First-principles data

According to SevenNet-0 (machine-learned potential), cubic Ti3PtO (space group Pm-3m) has an E_form of -1.30 eV/atom.
According to DFT-LDA, orthorhombic FePd3B4 (space group Pmm2) has an E_form of -0.11 eV/atom.
According to SevenNet-0 (machine-learned potential), tetragonal Pb6Mg2TeSSe6 (space group I4mm) has an E_form of -0.66 eV/atom.
At the HSE06 hybrid DFT level, monoclinic CaGe4O9 (space group C2) (remark: doubtful: it includes the strain energy of another functional's geometry) shows an E_form of -2.00 eV/atom.
According to vdW-DF-cx, orthorhombic MgSn3Zn2O6 (space group Cmm2) (remark: doubtful: it includes the strain energy of another functional's geometry) has an E_form of -1.40 eV/atom.
At the r2SCAN meta-GGA level, tetragonal CaNiGa6 (space group P4/mmm) shows an E_form of -0.40 eV/atom.
According to HSE06 hybrid DFT, trigonal RbRaF6 (space group P3) (remark: doubtful: it includes the strain energy of another functional's geometry) has an E_form of -1.91 eV/atom.
According to GGA-PBEsol, Ag2SbGaTe4 (space group C2) (remark: doubtful: it relaxed to a cell whose proportions differ from the given one's by over 8%) has an E_form of -0.04 eV/atom.
According to PET-OMat-S (machine-learned potential), monoclinic C2ZnN2Se2 (space group P21/c) (remark: doubtful: it includes the strain energy of another functional's geometry) has an E_form of 0.22 eV/atom.
At the r2SCAN+D3(BJ)-ATM+SOC level, tetragonal LaAu4Ge3 (space group P4/mmm) (remark: doubtful: it includes the strain energy of another functional's geometry) shows an E_form of -0.38 eV/atom.
According to GGA-PBEsol, Ga5AlN2Sb4 (space group C2) has an E_form of -0.13 eV/atom.
At the r2SCAN meta-GGA level, orthorhombic MnPt4Li3 (space group Pmmm) shows an E_form of -0.60 eV/atom.
According to GGA-PBEsol, tetragonal Hf3TaNi4 (space group P4/mmm) has an E_form of -0.33 eV/atom.
According to MACE-MPA-0 (machine-learned potential), tetragonal CoRu8 (space group I4/mmm) has an E_form of 0.14 eV/atom.
According to GGA-PBEsol, orthorhombic Sc4PAsBi2 (space group Imma) (C2/m ordered phase, 46% dissimilar pairs) has an E_form of -1.07 eV/atom.
According to BEEF-vdW, cubic CdCu3O4 (space group Pm-3n) (remark: doubtful: it includes the strain energy of another functional's geometry) has an E_form of -0.66 eV/atom.
According to r2SCAN meta-GGA, monoclinic MgAgGaTe3 (space group Cm) has an E_form of -0.55 eV/atom.
According to r2SCAN meta-GGA, rhombohedral Rh2Cu3 (space group R-3m) has an E_form of 0.04 eV/atom.
According to GGA-PBEsol, tetragonal Au2ZnO4 (space group I41/a) has an E_form of -0.42 eV/atom.
According to MS2, β-HgS has an E_form of -0.17 eV/atom. Experiment gives it a formation enthalpy of -53.6 kJ/mol (metacinnabar, 298.15 K).
According to HSE06 hybrid DFT, RhCuF6 (space group C2/m) (C2/m order with 33% unlike pairs) (remark: doubtful: it includes the strain energy of another functional's geometry) has an E_form of -1.60 eV/atom.
At the GGA-PBEsol level, BaTiAs2O8 (space group C2/m) shows an E_form of -2.09 eV/atom.
At the HSE06 hybrid DFT level, monoclinic La2Si2O7 (space group C2/m) (remark: doubtful: it includes the strain energy of another functional's geometry) shows an E_form of -3.36 eV/atom.
At the r2SCAN+SOC level, hexagonal Sn6CuTe2 (space group P-62m) (remark: doubtful: it includes the strain energy of another functional's geometry) shows an E_form of 0.17 eV/atom.
At the PET-OMat-S (machine-learned potential) level, tetragonal AgCuCdSiSe4 (space group I-4) shows an E_form of -0.37 eV/atom.
At the DFT-LDA level, cubic TaW2Cu (space group Fm-3m) (remark: doubtful: it includes the strain energy of another functional's geometry) shows an E_form of 0.44 eV/atom.
According to PET-OMat-S (machine-learned potential), VRe (space group R-3m) has an E_form of 0.03 eV/atom.
According to r2SCAN meta-GGA, rhombohedral Ba4Pd4Li3CuZn4 (space group R3m) has an E_form of -0.41 eV/atom.
At the HSE06 hybrid DFT level, monoclinic InLu5N6 (space group C2/m) (remark: doubtful: it includes the strain energy of another functional's geometry) shows an E_form of -1.52 eV/atom.
At the PET-OMAD-S (machine-learned potential) level, hexagonal PtCu15 (space group P-6m2) shows an E_form of -0.03 eV/atom.
At the r2SCAN meta-GGA level, orthorhombic TiAu3 (space group Pmmn) shows an E_form of -0.36 eV/atom.
According to vdW-DF-cx, MgZn5S4Te2 (space group R3) has an E_form of -0.83 eV/atom.